DFT results

Within r2SCAN+U, NaCaFe6Ti7TaO24 in R3 is found to have a D_calc of 5.12 g cm⁻³ and an energy above the convex hull of competing phases of 34 meV/atom.
Zn4B6O13 in I-43m was studied in DFT-PBEsol, where its D_calc equals 4.27 g cm⁻³ and its energy above the convex hull of competing phases equals -50 meV/atom.